Computed values

- amorphous SiO$_2$ with 4.1 OH groups/nm², C atom (in C11H24N3Zr; bonded to H, 2 C and Zr; one of 5 alike) of reacted ZrCp(NMe2)3 (turned into C11H24N3Zr (with H from the slab, on O)), coverage 0.69 × 10¹⁴ cm⁻²: HSE06 ΔSCF on r2SCAN+rVV10 geometries (remark: not checked against measurements; one small patch, and a learned potential made the glass; the surface is metastable, as it has a lower form; other products may be lower) core-level C 1s binding-energy shift (relative to C bonded to H, 2 C and Zr in gaseous ZrCp(NMe2)3) -0.11 eV
- gaseous ethylamine (EtNH2), C atom (bonded to 2 H, N and C), free gas-phase molecule: all-electron r2SCAN ΔSCF on r2SCAN+rVV10 geometries core-level C 1s binding-energy shift (relative to C bonded to 4 H in gaseous CH4) 0.65 eV
- clean NiSi(010) (Pnma setting, b the shortest axis), C atom (bonded to 2 H, C and Zn) of intact adsorbed ZnEt2, coverage 0.44 × 10¹⁴ cm⁻²: PBEsol ΔSCF on r2SCAN+rVV10 geometries (remark: not checked against measurements; the thin slab distorts; the surface is metastable, as it has a lower form; at best metastable, as a reacted form is lower) core-level C 1s binding-energy shift (relative to C bonded to 2 H, C and Zn in gaseous ZnEt2, after adding the adsorbate-free surface's work function) -1.56 eV
- bare β-Ga$_2$O$_3$ (010) surface, C atom (in C6H16NSi; bonded to H, N and 2 C; C-N 1.51 Å, C-C 1.52 to 1.53 Å) of reacted SiH3(NiPr2) (split into C6H16NSi (on Ga and O) and H (on Ga)), coverage 0.73 × 10¹⁴ cm⁻²: r2SCAN ΔSCF on r2SCAN+rVV10 geometries (remark: not checked against measurements; the surface is metastable, as it has a lower form; other products may be lower) core-level C 1s binding-energy shift (relative to C bonded to H, N and 2 C in gaseous SiH3(NiPr2)) -0.03 eV, initial-state part of the C 1s shift (relative to C bonded to H, N and 2 C in gaseous SiH3(NiPr2)) 1.09 eV, final-state (screening) part of the C 1s shift (relative to C bonded to H, N and 2 C in gaseous SiH3(NiPr2)) -1.12 eV
- hydroxylated wurtzite ZnO(10-10), with 3.0 terminal OH, 3.0 bridging OH and 3.0 H2O per nm², C atom (in C5H7O2; bonded to O and 2 C; one of 2 alike) of reacted acetylacetone (enol) (split into C5H7O2 (on Zn) and H (on O)), coverage 0.75 per nm²: HSE06 ΔSCF on r2SCAN+rVV10 geometries (remark: not checked against measurements; other products may be lower; less sure, as electrons probably drifted into a level that the hole pulls down) core-level C 1s binding-energy shift (relative to C bonded to O and 2 C in gaseous Hacac, C-O 1.25 Å, C-C 1.43 to 1.50 Å) -1.14 eV
- bare β-Si$_3$N$_4$ (10-10) surface, C atom (in a molecule with no bond to the surface; bonded to 3 H and Ga; C-Ga 1.92 Å) of intact adsorbed GaMe3, coverage 0.76 × 10¹⁴ cm⁻²: r2SCAN ΔSCF on r2SCAN+rVV10 geometries (remark: not checked against measurements; partly dissociated, with a bond stretched by over 18%; at best metastable, as a reacted form is lower; less sure, as electrons probably drifted into a level that the hole pulls down; a charge-transfer final state, so the main line may lie higher) core-level C 1s binding-energy shift (relative to C bonded to 3 H and Ga in gaseous GaMe3) 2.15 eV, final-state (screening) part of the C 1s shift (relative to C bonded to 3 H and Ga in gaseous GaMe3) -1.41 eV
- bare Ru(0001), C atom (in C6H18N3Ti; bonded to 3 H and N; C-N 1.46 Å; one of 5 alike) of the adsorbed product of the step Ti(NMe2)4 → Ti(NMe2)3* + NMe2*, coverage 0.99 per nm²: RPBE ΔSCF on r2SCAN+rVV10 geometries (remark: not checked against measurements; the product may have lower forms) core-level C 1s binding-energy shift (relative to C bonded to 3 H and N in gaseous Ti(NMe2)4, a mean over 8 such atoms, after adding the adsorbate-free surface's work function) -0.52 eV
- pristine Cu(111), C atom (bonded to 4 C) of intact adsorbed dicobalt hexacarbonyl tert-butylacetylene, coverage 0.67 × 10¹⁴ cm⁻²: PBEsol ΔSCF on r2SCAN+rVV10 geometries (remark: not checked against measurements; partly dissociated, with a bond stretched by over 18%) core-level C 1s binding-energy shift (relative to C bonded to 4 C in gaseous CCTBA, after adding the adsorbate-free surface's work function) -1.65 eV
- pristine Ir(111), C atom (in CH3; bonded to 3 H, and to Ir of the surface) of the adsorbed product of the step AlMe2(OiPr) → AlMe(OiPr)* + Me*, coverage 0.98 × 10¹⁴ cm⁻²: r2SCAN ΔSCF on r2SCAN+rVV10 geometries (remark: not checked against measurements; the product may have lower forms) core-level C 1s binding-energy shift (relative to C bonded to 3 H and Al in gaseous AlMe2(OiPr), after adding the adsorbate-free surface's work function) -1.32 eV, initial-state part of the C 1s shift (relative to C bonded to 3 H and Al in gaseous AlMe2(OiPr), after adding the adsorbate-free surface's work function) 1.71 eV, final-state (screening) part of the C 1s shift (relative to C bonded to 3 H and Al in gaseous AlMe2(OiPr), after adding the adsorbate-free surface's work function) -3.03 eV
- clean TiN(100) surface, C atom (in C4H10O3P; bonded to 2 H and 2 C; one of 2 alike) of reacted BuPO3H2 (split into C4H10O3P (on Ti) and H (on Ti)), coverage 0.56 × 10¹⁴ cm⁻²: PBEsol ΔSCF on r2SCAN+rVV10 geometries (remark: not checked against measurements; other products may be lower; the hole is probably overscreened in this small cell; a charge-transfer final state, so the main line may lie higher) core-level C 1s binding-energy shift (relative to C bonded to 2 H and 2 C in gaseous BuPO3H2, a mean over 2 such atoms, after adding the adsorbate-free surface's work function) -1.78 eV
- 4H-silicon carbide, Ga$_\text{Si}$-C$_\text{Si}$ complex, 4H polytype, charge -1, on the Si site with 4 C at 1.89 to 1.90 Å and the Si site with 4 C at 1.88 to 1.89 Å, atom: C with 3 Si at 1.83 to 1.84 Å and 1 Ga at 1.98 Å, 2.0 Å from the defect: HSE06 ΔSCF on r2SCAN geometries (remark: such values missed their lab check) core-level C 1s binding-energy shift (relative to the same site in the perfect crystal) -1.08 eV, core-level C 1s binding-energy shift (relative to the mean over C's sites in the perfect crystal) -1.05 eV
- pristine Mo(110), C atom (bonded to 3 C, and to Mo of the surface) of intact adsorbed (2,4-dimethylpentadienyl)(ethylcyclopentadienyl)ruthenium, coverage 0.89 × 10¹⁴ cm⁻²: r2SCAN ΔSCF on r2SCAN+rVV10 geometries (remark: not checked against measurements; partly dissociated, with a bond stretched by over 18%) core-level C 1s binding-energy shift (relative to C bonded to 3 C and Ru in gaseous Ru(EtCp)(dmpd), 1.43, 1.43, 1.51 and 2.15 Å from its heavy neighbours, after adding the adsorbate-free surface's work function) -1.50 eV, initial-state part of the C 1s shift (relative to C bonded to 3 C and Ru in gaseous Ru(EtCp)(dmpd), 1.43, 1.43, 1.51 and 2.15 Å from its heavy neighbours, after adding the adsorbate-free surface's work function) 1.06 eV, final-state (screening) part of the C 1s shift (relative to C bonded to 3 C and Ru in gaseous Ru(EtCp)(dmpd), 1.43, 1.43, 1.51 and 2.15 Å from its heavy neighbours, after adding the adsorbate-free surface's work function) -2.56 eV
- bare anatase TiO2(101), C atom (in CH3Al; bonded to 3 H and Al) of the adsorbed product of the step AlMe2* → AlMe* + Me* (earlier: AlMe3 monomer dissociates at its bond to Me), coverage 0.86 per nm²: r2SCAN ΔSCF on r2SCAN+rVV10 geometries (remark: not checked against measurements; the product may have lower forms) core-level C 1s binding-energy shift (relative to C bonded to 3 H and Al in gaseous AlMe3) -0.52 eV, initial-state part of the C 1s shift (relative to C bonded to 3 H and Al in gaseous AlMe3) 0.81 eV, final-state (screening) part of the C 1s shift (relative to C bonded to 3 H and Al in gaseous AlMe3) -1.33 eV
- bare θ-TaN(0001), ending in Ta, C atom (in CH3; bonded to 3 H, and to 3 Ta of the surface) of reacted SiMe3Cl (split into C2H6Si (on Ta), CH3 (on Ta) and Cl (on Ta)), coverage 1.12 × 10¹⁴ cm⁻²: RPBE ΔSCF on r2SCAN+rVV10 geometries (remark: not checked against measurements; the surface is metastable, as it has a lower form; other products may be lower) core-level C 1s binding-energy shift (relative to C bonded to 3 H and Si in gaseous SiMe3Cl, after adding the adsorbate-free surface's work function) -0.78 eV
- monoclinic hafnium oxide (P2$_1$/c), Sc$_\text{Hf}$-C$_\text{O}$ complex, charge +3, on the O site with 3 Hf at 2.04 to 2.14 Å, atom: C with 2 O at 1.33 to 1.36 Å, 2 Hf at 2.34 to 2.62 Å and 1 Sc at 2.39 Å, part of the defect: HSE06 ΔSCF on r2SCAN geometries (remark: such values missed their lab check) core-level C 1s binding-energy shift (relative to interstitial C at charge +4) -2.85 eV
- Ge(100)-(2×1) with two H atoms per dimer, one at each end, C atom (in C4H12NSi; bonded to 2 H, N and C; one of 2 alike) of the adsorbed product of the step Ge-H* + SiH2(NEt2)2 → Ge-SiH2(NEt2)* + HNEt2, coverage 0.78 × 10¹⁴ cm⁻²: PBEsol ΔSCF on r2SCAN+rVV10 geometries (remark: not checked against measurements; the product may have lower forms) core-level C 1s binding-energy shift (relative to C bonded to 2 H, N and C in gaseous SiH2(NEt2)2) -0.67 eV